{"formula": "RhHfSc", "sg": "#129", "xc": "DFT (r2SCAN)", "elastic constant (C11) [GPa]": 176, "elastic constant (C12) [GPa]": 104, "elastic constant (C13) [GPa]": 87.9, "elastic constant (C33) [GPa]": 153, "elastic constant (C44) [GPa]": 58.0, "elastic constant (C66) [GPa]": 57.3}
{"formula": "RbSb", "sg": "#14", "xc": "r2SCAN+rVV10 shifted to the HSE06 gap", "refractive index at long wavelengths": 2.74, "electronic permittivity": 7.52, "refractive index at 589 nm": 3.31, "birefringence at long wavelengths": 0.532, "birefringence at 589 nm": 0.790, "onset of direct absorption at 1 per μm [eV]": 1.28}
{"formula": "Na2TiO2F", "sg": "C2/m", "xc": "r2SCAN+U shifted to the HSE06 gap", "calculated onset above band gap [eV]": 0.12, "onset of direct absorption at 10 per μm [eV]": 2.95, "direct absorption at 589 nm [per μm]": 0.00, "efficiency of an ideal solar cell 0.5 μm thick by direct absorption [%]": 10.7}
{"formula": "BaSb2B4O12", "sg": "#15", "xc": "DFT (r2SCAN)", "field gradient Vzz (Ba) [×10²¹ V/m²]": 11.0, "field gradient's asymmetry (Ba)": 0.13, "quadrupole coupling size (Ba) [MHz]": 62.7, "highest NQR line (Ba) [MHz]": 31.4}
{"formula": "Al5PtZr", "sg": "#123", "xc": "DFT (r2SCAN)", "mean Bader basin volume (Zr) [Å³]": 16.3, "mean Bader basin volume (Pt) [Å³]": 38.2, "mean Bader basin volume (Al) [Å³]": 13.1}
{"formula": "Zn8VZr3", "sg": "#160", "xc": "DFT (r2SCAN)", "states at the Fermi level [per eV per atom]": 0.35}
{"formula": "ZnRuCoTi", "sg": "#99", "xc": "DFT (r2SCAN)", "mean Bader charge (Ti) [e]": 1.41, "mean Bader charge (Co) [e]": -0.56, "mean Bader charge (Ru) [e]": -0.97, "mean Bader charge (Zn) [e]": 0.12}
{"formula": "Zr2Ru3Al", "sg": "P4/mmm", "xc": "DFT (r2SCAN)", "resistivity times mean free path along worst axis [×10⁻¹⁶ Ω m²]": 16.0}
{"formula": "Pd2AuF6", "sg": "C2/m", "xc": "hybrid DFT (HSE06)", "calculated least direct gap [eV]": 2.08, "calculated band gap with spin-orbit coupling [eV]": 1.99}
{"formula": "GaRh2B2", "sg": "#139", "xc": "DFT (r2SCAN)", "electrons per atom (filled shells, B 2p)": 2.2, "band centre from the Fermi level (filled shells, B 2p) [eV]": -5.29}
{"formula": "CaRhZn11", "sg": "C2/m", "xc": "DFT (r2SCAN)", "states at the Fermi level [per eV per atom]": 0.39}
{"formula": "RbH3", "sg": "R3m", "xc": "r2SCAN shifted to the HSE06 gap", "refractive index at long wavelengths": 1.55, "electronic permittivity": 2.41, "refractive index at 589 nm": 1.60, "birefringence at long wavelengths": 0.128, "birefringence at 589 nm": 0.147, "Abbe number": 16}